{"compound": "Ga₂InAlP₃Sb", "space_group": "#6", "method": "DFT-PBEsol", "energy of mixing from In2Ga2P3Sb and Al2Ga2P3Sb in the R3m structure [meV/atom]": -1.974}
{"compound": "Ga₄InAl₃P₆Sb₂", "space_group": "#6", "method": "DFT-r2SCAN", "energy of mixing from In2Ga2P3Sb and Al2Ga2P3Sb in the R3m structure [meV/atom]": 1.877}